DFT results

| compound | system | method | remark | isotropic ¹¹⁵In hyperfine coupling [MHz] | principal ¹¹⁵In hyperfine value (smallest in size) [MHz] | principal ¹¹⁵In hyperfine value (middle in size) [MHz] | principal ¹¹⁵In hyperfine value (largest in size) [MHz] |
|---|---|---|---|---|---|---|---|
| amorphous InGaZnO$_4$ with a low mass density of 5.53 g cm⁻³ | In atom (neighbours O at 2.10, 2.17, 2.17, 2.23, 2.26 and 2.32 Å; nearest metal Zn at 3.03 Å; 4.86 Å from the defect) at an O vacancy (charge +1; the missing O was bonded to 2 In and 1 Zn; nearest metals In at 2.1 Å, In at 2.1 Å, Zn at 2.7 Å, Zn at 3.6 Å and Zn at 3.7 Å) | LAK on r²SCAN geometries | not checked against measurements; a learned potential made the glass; it may ionize in a larger cell; the isotropic part lacks core polarization; this form is never the stable one in HSE06 | 182 | 178 | 178 | 190 |
| a-InGaZnO (In:Ga:Zn = 1:1:2) | In atom (neighbours O at 2.11, 2.12, 2.17, 2.24 and 2.31 Å; nearest metal In at 3.27 Å; 2.46 Å from the defect) at an O vacancy (charge +1; the missing O was bonded to 2 In and 2 Zn; nearest metals Zn at 1.9 Å, In at 2.0 Å, In at 2.5 Å, Zn at 3.0 Å and Ga at 3.4 Å) | DFT-r2SCAN | not checked against measurements; a learned potential made the glass; this method's Ga and In couplings were 30 to 70% too small in two measured radicals; the isotropic part lacks core polarization; this form is never the stable one in HSE06 | 136 | 128 | 129 | 151 |